First-principles data

## Pd2Ag2Al (I4/mmm)
PET-MAD-S 1.6 (machine-learned potential) results
volume: 16 Å³ per atom

## LaBrI2 (Cmcm), -3% biaxial strain in the (010) plane
HSE06+D3 results
distance from iodine to the furthest atom in its first coordination sphere: 3.329 Å
out-of-plane strain normal to (010): 1.710 %